Simulation summary

HSE run on PtAu₃ [No. 187], silver incorporated on the platinum sublattice, 1 out of 9 (remark: doubtful) finished: density of states within about 0.4 eV of the Fermi level = 0.351 states/eV per atom
GGA-PBEsol run on TaCu₂ (112̄0) surface [No. 191], 10.5 Å slab finished: calculated band gap = 0.0 eV
HSE12 run on BaZnO₂ (110) surface [No. 33], 9.6 Å slab finished: ionization potential = 3.7 eV
HSE run on FeF2 [Pbcn], (001) surface, 9.8 Å film (remark: not the ground state) finished: net moment = 1.3 μB per atom
r²SCAN run on Fe₃Co₃Pt₂Ni₂ [No. 6], copper incorporated on the platinum sublattice (14-fold site), 1 out of 6 finished: density of states within about 0.4 eV of the Fermi level = 0.651 states/eV per atom, spin polarisation near the Fermi level = -60.52 %, net spin moment of the cell = 49.05 μB, largest spin moment on one atom = 3.007 μB
WC run on Al2O3 [P21/c], (010) surface, 12.0 Å film (remark: doubtful: it includes the strain energy of another functional's geometry) finished: surface energy = 1.6 J/m² [measured: Al2O3 (phase not stated): mean surface energy = 0.905 J/m² (face)]
r²SCAN run on CuZrF₆ (001) surface [No. 12], 12.4 Å slab finished: surface energy = 0.2 J/m²
MACE-MPA-0 (machine-learned potential) run on Cr₂Ru₄BeSn [No. 123] finished: energy of mixing from CrRu2Sn and CrRu2Be in the Fm-3m structure = 53.40 meV/atom
rVV10 run on RhAuCu2 [P4/mmm] (remark: doubtful: it includes the strain energy of another functional's geometry) finished: energy of formation = 0.1 eV per atom
r²SCAN run on Y₈CN₃ [No. 166] finished: lattice constant a = 7.067 Å, lattice constant c = 17.84 Å
GAM run on Ag₂Cu₇ [No. 71] finished: density of states within about 0.2 eV of the Fermi level = 0.263 states/eV per atom
GGA-PBEsol run on In2MnTeO8 [Cmmm] finished: bulk modulus = 173 GPa
r²SCAN run on CsCrTe₂ [No. 160], neutral chromium vacancy, 28 atoms/cell finished: calculated widest gap near the Fermi level = 0.545 eV, calculated gap between filled and empty levels = 0.000 eV
vdW-DF2 run on RhNi₃Ge₄ [No. 6], neutral germanium vacancy (site 1 of 4), 32-atom supercell, referenced to the pure elements (remark: doubtful: it includes the strain energy of another functional's geometry) finished: defect formation energy = 0.6 eV
PBEsol+D3(BJ) run on Cs2NaLaBr4Cl2 [I4/mmm] finished: highest zone-centre vibration of the computed cell = 287.9 cm⁻¹
mBEEF run on Cs2SrCdCl6 [Fm-3m], neutral Sr interstitial, 30-atom cell finished: net spin moment of the cell = 0.002 μB, largest spin moment on one atom = 0.377 μB
GGA-PBEsol run on Nb₄Cu₃ [No. 65], molybdenum incorporated on the niobium sublattice (15-fold site), 1 out of 16 finished: substitution energy = 0.4 eV
PET-OMat-S (machine-learned potential) run on Mo₃MnGa₂C₂ [No. 156] finished: elastic constant C44 = 114.7 GPa, Poisson's ratio (Hill average) = 0.269, longitudinal speed of sound in a polycrystal = 5.867 km/s, transverse speed of sound in a polycrystal = 3.299 km/s, elastic Debye temperature = 466.4 K
SevenNet-l3i5 (machine-learned potential) run on VCo₃Ni₃ (101̄0) surface [No. 176], 11.4 Å slab finished: surface energy = 2.4 J/m²
GGA-PBEsol run on ZrSi2 [Cmcm], (100) surface, 3.7 Å film (remark: doubtful) finished: work function = 4.4 eV [measured: ZrSi2 (Cmcm): work function = 3.95 eV]
GGA-PBEsol run on FeNiB [No. 62], gallium incorporated on the boron sublattice, 25% Ga doping finished: density of states within about 0.4 eV of the Fermi level = 0.664 states/eV per atom, spin polarisation near the Fermi level = -44.05 %, net spin moment of the cell = 9.571 μB, largest spin moment on one atom = 2.386 μB
GGA-PBEsol run on YFeB (100) surface [No. 129], 8.8 Å slab finished: mean distance to the nearest neighbour = 2.218 Å, distance between the film's outermost nuclei = 7.011 Å, shortest distance between two atoms = 1.905 Å
r²SCAN run on wurtzite CdO (112̄0) surface, 7.2 Å slab finished: electron affinity = 5.1 eV
r²SCAN run on Ca₃Bi₃As₂PSe₃ [No. 8] finished: hole mass (harmonic mean over directions) = 0.468 m_e, shear modulus (Hill average) = 34.18 GPa, Young's modulus (Hill average) = 84.65 GPa, Poisson's ratio (Hill average) = 0.238, longitudinal speed of sound in a polycrystal = 4.069 km/s, transverse speed of sound in a polycrystal = 2.385 km/s